Simulation summary

At the CCSD(T) with measured sublimation enthalpies level, W(CH3)6 (g) + 3 CH3OH (g) = W (s) + 3 HCHO (g) + 6 CH4 (g) shows a reaction enthalpy at 298 K of -4.50 eV.
At the ωB97M(2) with measured sublimation enthalpies level, the reaction MoCp(CO)2(NO)(g) + 21/4 O2(g) → Mo(s) + 4 CO2(g) + 3 CO(g) + 1/2 N2(g) + 5/2 H2O(g) (remark: the same calculation in ωB97M-V missed its lab check) shows a reaction enthalpy at 298 K of -23.00 eV.